First-principles data

Task: estimate the PET-OMat corrected by r²SCAN, by classical dynamics at 300 K result for ErFeF6 (space group Fm-3m).
Answer: linear thermal expansion coefficient at room temperature from molecular dynamics with a DFT-corrected potential 7.3 ppm/°C

Q: What does PET-MAD corrected by r²SCAN, by classical dynamics at 300 K give for rutile SnO2 (space group P42/mnm) (temperature: 1200)?
A: The linear thermal expansion coefficient at room temperature from molecular dynamics with a DFT-corrected potential is 6.0 ppm/°C.